DFT results

Formula, Space group, Method, Average S nearest-neighbor distance [Å]
triclinic Sn₂KSe₂S₂, P1, HSE, 2.391